Calculated properties

La2CCl (R-3m) by phonons alone in r2SCAN, at 300 K => electron mean free path λ (300 K) 4.9 nm
aluminum diboride (AlB2) (P6/mmm) by phonons alone in PBEsol, at 300 K => electron mean free path λ (300 K) 28.9 nm
Zr3InB (Pm-3m) by phonons alone in PBEsol, at 300 K => electron mean free path λ (300 K) 2.8 nm
SrNiP (P-6m2) by phonons alone in PBEsol, at 300 K => electron mean free path λ (300 K) 7.6 nm
MoSi2-type Zr2Pd (I4/mmm) by phonons alone in PBEsol, at 300 K => electron mean free path λ (300 K) 7.5 nm
Li3PdSi (R3m) by phonons alone in PBEsol, at 300 K => electron mean free path λ (300 K) 14.5 nm
LiPd2Al (I4/mmm) by phonons alone in PBEsol, at 300 K => electron mean free path λ (300 K) 30.6 nm
Ta2Os (I4/mmm) by phonons alone in PBEsol, at 300 K => electron mean free path λ (300 K) 5.5 nm
Lu2AlSi2 (Immm) by phonons alone in PBEsol, at 300 K => electron mean free path λ (300 K) 8.0 nm
LiNiZn (Imm2) by phonons alone in PBEsol, at 300 K => electron mean free path λ (300 K) 16.0 nm
Hf2TlC MAX phase by phonons alone in PBEsol, at 300 K => electron mean free path λ (300 K) 18.7 nm
AlTi2N3 (I4/mmm) by phonons alone in PBEsol, at 300 K => electron mean free path λ (300 K) 6.2 nm